Computed values

We ran DFT-r2SCAN on the (10-110) surface of Zr5BN4 in R-3m (slab: large) and found that its energy of fluorine adsorption with the regularized-restored SCAN (r²SCAN) functional is -2.439 eV. We ran RPBE on the (1 1 -2) Pt7Ni3 surface in C2/m, #12 and found that its adsorption energy of intact N2 (RPBE) is -0.08 eV. We ran DFT-r2SCAN on Cu3AsS4 in I-42m, #121 and found that its E_form is -0.3 eV/atom. In experiments on Cu3AsS4 (enargite, Pmn21), the formation enthalpy is -179 kJ/mol (298.15 K). We ran r2SCAN+rVV10 on orthorhombic LaScO3 in Pnma and found that its ρ_calc is 5.83 g/cm^3, its energy above the convex hull of competing phases is -72 meV/atom and its E_coh is 7.30 eV/atom. As measured, it has a density of 5.786 g/cm³ (perovskite, from unit-cell volume). When Pt2Ir2La5 in Cmce, #64 is calculated with DFT-r2SCAN, the ρ_calc is 10.43 g/cm^3, the energy above the convex hull of competing phases is 38 meV/atom, the E_coh is 5.98 eV/atom and the N(EF) is 0.52 per eV per atom. We ran r2SCAN, by a search for non-collinear orders on Mn4FeGa in C2/m and found that its net moment μ_net with unconstrained spin directions is 0.00 μB per formula unit. When Ti8La8Sb7PO48 in P312, #149 is calculated with HSEsol, the theoretical energy band gap is 4.6 eV. We ran DFT-r2SCAN on alpha-nickel(II) sulfide in P63/mmc, #194 and found that its net spin moment is 0.0 μ_B/atom. When PbTe7S8O32 in P1 is calculated with DFT-HSE06, the net spin moment is 0.0 μ_B/atom. We ran r2SCAN+rVV10 on KAs4O6(N3) in P6/mmm and found that its ρ_calc is 3.62 g/cm^3, its energy above the convex hull of competing phases is 93 meV/atom and its E_coh is 4.21 eV/atom. We ran r2SCANh on inverse spinel NiFe2O4 in Imma and found that its theoretical min. direct gap is 2.38 eV, its ρ_calc is 5.43 g/cm^3 and its energy above the convex hull of competing phases is -36 meV/atom. In experiments on NiFe2O4 (spinel, Fd-3m), the density is 5.38 g/cm³ (X-ray density). We ran DFT-r2SCAN on Mn2Ru3Ga4 in P-3m1 and found that its ρ_calc is 9.20 g/cm^3, its energy above the convex hull of competing phases is 129 meV/atom, its E_coh is 4.31 eV/atom and its N(EF) is 0.28 per eV per atom. When Sc4AuGa3 in P4/mmm is calculated with r2SCAN+rVV10, the E_form is -0.7 eV/atom. When SrRb4Cl6 in R-3c, #167 is calculated with DFT-HSE06, the theoretical min. direct gap is 6.40 eV. When the (1 0 0) Ta4CN3 surface in Pm-3m, #221 is calculated with DFT-r2SCAN, the E_surf is 1.2 J m-2. We ran DFT-r2SCAN on the (10-11) Al3Fe14Dy2 surface in R3m, #160 and found that its E_surf is 1.8 J m-2. We ran r2SCAN+rVV10 on SnBr2F2 in C2/c and found that its atomic volume is 24 Å³ per atom. When β-lithium beryllium silicate is calculated with DFT-r2SCAN, the ρ_calc is 2.71 g/cm^3, the energy above the convex hull of competing phases is -37 meV/atom and the E_coh is 5.69 eV/atom. In experiments on Li2BeSiO4 (Pc), the density is 2.69 g/cm³ (liberite, measured specific gravity). When B2 CdAg is calculated with DFT-r2SCAN, the ρ_calc is 9.78 g/cm^3, the energy above the convex hull of competing phases is -3 meV/atom, the E_coh is 2.03 eV/atom and the N(EF) is 0.25 per eV per atom. We ran HSEsol on Al8In3YSb12 in P1, #1 and found that its theoretical electronic band gap Eg with SOC included is 1.43 eV, its ρ_calc is 4.73 g/cm^3 and its energy above the convex hull of competing phases is 80 meV/atom. When the (1 3 0) Fe3MnO5 surface in Cmcm, #63 is calculated with r2SCAN+U, the energy change upon H2O adsorption on a metal or metalloid ion is -0.96 eV, the energy change upon NH3 adsorption on a metal or metalloid ion is -0.96 eV and the E_ads(H2O) − E_ads(NH3) on a metal or metalloid ion is 0.01 eV. We ran r2SCAN+rVV10 on CuKTe2 in P42/ncm, #138 and found that its compression modulus is 27 GPa. When the (1 0 0) SnHg7Tl24Br40 surface in I-4m2, #119 is calculated with DFT-r2SCAN (remark: perhaps lowered by a distortion), the E_surf is 0.1 J m-2. We ran DFT-r2SCAN on the (1 1 0) InPd3Zr8 surface in P4/mmm, #123 and found that its E_surf is 1.8 J m-2.